DFT results

SrO(100) on a MgBe<sub>2</sub>N<sub>2</sub>(0001) substrate; r2SCAN+rVV10; work of separation 0.780 J/m²; shortest distance across 1.69 Å; interface dipole -2.52 eV
KErS<sub>2</sub>(10-14) on an InP(110) substrate; r2SCAN+rVV10 with HSE06 band edges (remark: 4f levels left out); valence offset (film less substrate) -0.696 eV; conduction offset (film less substrate) 1.12 eV
Ti<sub>5</sub>Se<sub>4</sub>(100) on a SrV<sub>2</sub>O<sub>6</sub>(001) substrate; r2SCAN+rVV10; shortest distance across 1.84 Å; interface dipole -0.921 eV
Al(100) on a ScAlCO(01-12) substrate; r2SCAN+rVV10; shortest distance across 1.91 Å; interface dipole 1.25 eV
TiAlN<sub>2</sub>(001) [rock salt (100)] on a Sr<sub>2</sub>NI(0001) substrate; r2SCAN+rVV10 (remark: this method failed a lab check: work of separation); work of separation 0.504 J/m²
Sr-terminated SrZrO<sub>3</sub>(010) (orthorhombic perovskite structure) with an Ag(111) overlayer; r2SCAN+rVV10 with HSE06 band edges; electron barrier 2.62 eV
CaWO<sub>4</sub>(001) on a monoclinic BiVO<sub>4</sub>(010) substrate; r2SCAN+rVV10 with HSE06 band edges; valence offset (film less substrate) -1.18 eV; conduction offset (film less substrate) 1.26 eV
a-Nb<sub>0.6</sub>Ba<sub>0.4</sub>O<sub>1.9</sub>/4H-SiC interface; dielectric-dependent PBE0 (remark: a learned potential made the glass); calculated insulator gap 5.84 eV
WTe<sub>2</sub>(001) on a Mg<sub>3</sub>Nb<sub>6</sub>O<sub>11</sub>(0001) substrate; r2SCAN+rVV10 (remark: this method failed a lab check: work of separation); work of separation 0.986 J/m²
CaCN<sub>2</sub>(01-12) on a Si(100) substrate; r2SCAN+rVV10 with HSE06 band edges; valence offset (film less substrate) -2.57 eV; conduction offset (film less substrate) 1.17 eV
In<sub>0.875</sub>Al<sub>0.125</sub>As<sub>0.1875</sub>P<sub>0.75</sub>Sb<sub>0.0625</sub>/InAs heterojunction (substrate: InAs(001)); HSE06 + SOC; electron barrier from the first layer into the second -0.475 eV; hole barrier from the first layer into the second -0.113 eV; calculated first layer's gap 0.888 eV; calculated second layer's gap 0.300 eV
YTaO<sub>4</sub>(010) on a Si(111) substrate; r2SCAN+rVV10 with HSE06 band edges; valence offset (film less substrate) -3.75 eV; conduction offset (film less substrate) 0.768 eV